At the r2SCAN on HSE06 geometries level, B on Si's site next to interstitial Fe in diamond cubic Si [Fd-3m] (charge 0, spin 3/2, about C3v symmetry, nucleus: Si with 4 Si at 2.35 to 2.36 Å, 4.54 Å from the atom with the most spin, mean of 3 alike) (remark: the isotropic part lacks core polarization) shows a ²⁹Si isotropic hyperfine coupling constant of -2.94 MHz and a ²⁹Si anisotropic HFCC A_aniso (A∥ = A_iso + 2A_aniso) of -0.34 MHz. According to rev-vdW-DF2 with spin-orbit coupling, MoS2 (4 layers, stacking order AbA BcB CaC AcA) (site order: bottom to top, uppercase = anion) (remark: not checked against measurements) has a site-averaged electrostatic potential difference φ_2 − φ_1 (layers indexed bottom to top) of -52.8 mV, a site-averaged electrostatic potential difference φ_3 − φ_2 (layers indexed bottom to top) of -63.2 mV and a site-averaged electrostatic potential difference φ_4 − φ_3 (layers indexed bottom to top) of -10.3 mV. At the r2SCAN+rVV10 level, CH3Cl adsorbed on hydroxylated α-Al2O3(0001), with 15.3 bridging OH per nm² (coverage 0.73 per nm², intact) shows a q_ads (Bader, net) of 0.01 e and a vacuum energy level shift on adsorption of 0.04 eV. At the r2SCAN+rVV10//rev-vdW-DF2 level, adsorbed HCl on Co/Si-terminated CoSi(100) (remark: the same calculation in rev-vdW-DF2 missed its lab check on binding energies; the slab's lower magnetic state isn't used) shows a ΔG of adsorption at 200 °C and a pressure of 10 Pa, harmonic adsorbate model of 0.45 eV, a ΔG of adsorption at 300 °C and a pressure of 10 Pa, harmonic adsorbate model of 0.65 eV and a ΔG of adsorption at 400 °C and a pressure of 10 Pa, harmonic adsorbate model of 0.85 eV. According to PBEsol ΔSCF on r2SCAN+rVV10 geometries, a Cl atom (bonded to 2 Zr of the surface) of reacted Si2Cl6 (split into Cl4Si2 (on O and Zr) and 2 × Cl (on Zr)) on pristine (-111) facet of m-ZrO2 (adsorbed at a surface density of 0.75 × 10¹⁴ per cm²) (remark: not checked against measurements; other products may be lower) has a Cl 2p3/2 CLS vs. Si-bonded Cl in gas-phase Si2Cl6 of -3.10 eV. At the detailed balance with unit sticking on rev-vdW-DF2 level, HN(CH3)2 adsorbed on Si-terminated ZrSi2(021) (axes c < a < b) (remark: this method missed its lab check on binding energies) shows a log10 of the desorption rate constant in s⁻¹ at 200 °C of 6.7, a log10 of the desorption rate constant in s⁻¹ at 300 °C of 8.5 and a log10 of the desorption rate constant in s⁻¹ at 400 °C of 9.7. According to scalar-relativistic r2SCAN, a pair of neutral H and Se atoms in vacuum (different orbitals for different spins, lowest state found) has a mean-square total spin ⟨S²⟩ at a distance of 0.25 Å of 0.75, a mean-square total spin ⟨S²⟩ at a distance of 0.3 Å of 0.75, a mean-square total spin ⟨S²⟩ at a distance of 0.35 Å of 0.75, a mean-square total spin ⟨S²⟩ at a distance of 0.4 Å of 0.75, a mean-square total spin ⟨S²⟩ at a distance of 0.45 Å of 0.75 and a mean-square total spin ⟨S²⟩ at a distance of 0.5 Å of 0.75. At the r²SCAN level, Ti at the Σ13 (320)[001] symmetric tilt grain boundary in fcc Cu (substitutional at the most open Cu site, one solute per 0.69 nm²) (remark: this method missed its lab check) shows a dopant or impurity segregation energy, bulk Cu substitutional site as zero (negative if trapped) of -0.57 eV. At the RPBE level, the CsCl-type RuAl(110) / 7.9 N atoms per nm² / CsCl-type RuAl(110) junction (listed from the bottom up, close-packed rows parallel) (remark: the same calculation in r2SCAN missed its lab check; an idealized interface; a lower structure may exist) shows an interface-stack work of separation, weakest plane of 2.12 J/m2. At the r²SCAN level, zinc blende GaN co-doped with 8.33% Ca and 8.33% Ge on the cation sites (0 GPa, Ga40Ca4Ge4N48 quasirandom supercell, single configuration) (remark: not checked against measurements) shows a ΔE relative to wurtzite of 4.6 meV per formula unit. At the LAK level, Ag2CaGe2 [I4/mmm] (crystal structure from r2SCAN) shows a specific Sharvin conductance, (001) plane of 0.539 ×10¹⁵ S/m², a specific Sharvin conductance, (100) plane of 0.421 ×10¹⁵ S/m², a specific Sharvin conductance, (110) plane of 0.441 ×10¹⁵ S/m², a specific Sharvin conductance, (101) plane of 0.447 ×10¹⁵ S/m² and a specific Sharvin conductance, (111) plane of 0.445 ×10¹⁵ S/m². At the transition-state theory on r2SCAN+rVV10 level, dicarbonyl(methylcyclopentadienyl)(nitrosyl)molybdenum adsorbed on methyl-terminated amorphous SiO2 with residual OH (2.8 Si-CH3 and 1.4 OH per nm²), a model of SiOCH (1.45 nm² supercell) (remark: not checked against measurements; one patch of a glass that a learned potential made; the slab may have a lower form) shows an activation energy of non-dissociative desorption at 250 °C (Arrhenius) of 0.72 eV, a log10 of the prefactor of molecular desorption in s⁻¹ at 250 °C of 18.6, a log10 of the rate coefficient for molecular desorption in s⁻¹ at 150 °C of 10.0, a log10 of the rate coefficient for molecular desorption in s⁻¹ at 250 °C of 11.7 and a log10 of the rate coefficient for molecular desorption in s⁻¹ at 350 °C of 12.7.